First-principles data

HSE06-D3(BJ)//r2SCAN+rVV10 with a ωB97M-V cluster correction run on chlorine-covered silicon (111) surface, reaction GeH4(g) + Cl* → H* + GeH3Cl(g) (exchange with a surface group; the two bonds swap partners) at a surface Si atom, lateral cell area of 1.15 nm² (remark: not checked against measurements) finished: barrier height referenced to the adsorbed state = 2.35 eV, apparent barrier referenced to separated reactants = 2.18 eV, Ea,rev (from adsorbed products) = 2.23 eV, maximum uphill energy along the full pathway through desorption, from any state to any later one = 2.35 eV
HSE06-D3(BJ)//r2SCAN+rVV10 run on methylated amorphous SiO2 as a model for SiOCH, with 2.8 Si–CH3 nm⁻² and 1.4 OH nm⁻², reaction O-H* + SiMe2(tBu)(NMe2) → O-SiMe2(tBu)* + HNMe2 (SiMe2(tBu)(NMe2) = (tert-butyl)(dimethylamino)dimethylsilane), slab cell with a surface area of 1.45 nm² (remark: r2SCAN+rVV10 missed its lab check on barriers; one patch of a glass that a learned potential made; the slab may have a lower form) finished: surface reaction barrier starting from the adsorbed state = 0.65 eV, transition-state energy referenced to the reactants at infinite separation = -0.26 eV